DFT results

1. SnSiO4 in P-42_1m, +0.75% biaxial strain in the (001) plane: HSE06@PBE calculated bandgap energy 3.53 eV